Crystal; Symmetry; Case; Functional; Result
Ag₂BaSiSe₂S₂; C2, #5; -; r2SCAN and r2SCAN+rVV10; "high-frequency dielectric constant 6.18; ionic part of the relative permittivity 5.08; n 2.49; n_max − n_min 0.202; sub-bandgap reflectance 0.182; electronic polarizability αe 29.2 Å³ per formula unit"
MgAs2O6; P63/mcm; at 300 K; r2SCAN; "frequency ω at which the normalized cumulative κL of 100 nm grains reaches 50% 128 1/cm; frequency ω at which the normalized cumulative κL of 100 nm grains reaches 90% 379 1/cm"